Formula	Space group	Case	Theory	Electron affinity [eV]
CdC12N2H10Br2	P-1	(1-11) surface, ending in 2 H over CdC12N2H6Br2, from the bulk band edges	DFT-HSE06	3.63
AgCd2AlS4	I-42m, tetragonal	(101)-oriented surface, outermost layer half a plane of Ag, subsurface S, from the bulk band edges	DFT-HSE06	4.19
C4H14Br4N2Pb	P-1, triclinic	(001)-oriented surface, outermost layer half a plane of Pb, subsurface 2 Br, 2 H, 2 H and 2 N, from the bulk band edges	DFT-HSE06	2.18
Ca3MgTe4	Cmmm, orthorhombic	(201)-oriented surface, outermost layer Te, subsurface Ca3MgTe2, from the bulk band edges	r2SCAN+rVV10	2.72